Crystal & Space group & Method & Formation energy from the elements [eV atom⁻¹] & experimental value \\
\hline
Mg3Cd5Se16 & R-3 & r2SCAN+rVV10 & -0.67 & - \\
orthorhombic Pt5Si3 & Pbam, orthorhombic & r²SCAN & -0.55 & - \\
monoclinic KNa4(CN2)2(N3) & C2/m, monoclinic & r²SCAN & -0.48 & - \\
triclinic Mg3Ga8Se9S6 & P1, triclinic & r²SCAN & -0.93 & - \\
hexagonal K6O & P63/m, hexagonal & r²SCAN & -0.51 & - \\
trigonal Ti6Sb2O & P-3m1, trigonal & r²SCAN & -0.99 & - \\
orthorhombic CdSb2 & Pna21, orthorhombic & r2SCAN+rVV10 & -0.02 & - \\
orthorhombic Hf3CN & Fddd, orthorhombic & r²SCAN & -1.30 & - \\
rhombohedral ordered SiAs0.5P0.5 & R3m, rhombohedral & r2SCAN+rVV10 & -0.12 & - \\
hexagonal palladium sulfide (PdS) & P63/mmc, hexagonal & r²SCAN & -0.24 & PdS (P42/m): formation enthalpy -75 kJ/mol \\
triclinic (Te2S2)(SO3F)2 & P-1, triclinic & HSE06+D3 & -1.04 & - \\
Na7C8S3 & Pmm2 & r²SCAN & -0.59 & - \\